We ran DFT (PBEsol) on MgZnO2 (C2/m) and found that its minimum distance from Zn to any other atom is 2.119 angstrom.